First-principles data

| formula | system | theory | remark | ¹⁷O NMR quadrupolar coupling parameter C_Q [MHz] |
|---|---|---|---|---|
| amorphous InGaZnO4 of low density (5.53 g/cm³) | O atom (bonded to 2 Ga and 1 Zn at 1.84 to 2.22 Å), defect-free, quenched sample 1 | HSE06 on r2SCAN geometries | such values missed their lab check; a learned potential made the glass | 5.16 |